Within ωB97M-V/SMD//B3LYP-D4, the second intermediate in the aqueous cleavage of the Ta-N bond of TaO(OH)2-NHTaO(OH)2 (a cluster model of the oxidised surface of a nitride of Ta) by HF2⁻ (3 further explicit waters, etchant at 1 mol/L, a path on which the metal first binds the new group; at this point: with the bond whole and a new group other than water on the metal) is found to have a Ta-N Wiberg bond order (bond to the leaving group) of 0.47, an IAO partial charge of the central Ta of 2.04 e and an IAO charge q(N) of the leaving atom of -0.97 e.